DFT results

Formula  Symmetry  Case  Functional  Calculated energy band gap [eV]
InGa2P3  P3m1  -3% uniaxial strain along [0001]  GW (G0W0@PBE)  1.6